{"formula": "TiSi7C8", "sg": "P3m1, no. 156", "xc": "PET-MAD-S 1.6 (machine-learned potential)", "atomic volume [A^3/atom]": 11}
{"formula": "TiW2NbSi4", "sg": "Pmm2, no. 25", "case": "uniaxial strain ε = +1% along [010]", "xc": "BLYP", "remark": "doubtful: it relaxed to a cell whose proportions differ from the given one's by over 8%", "atomic volume [A^3/atom]": 16}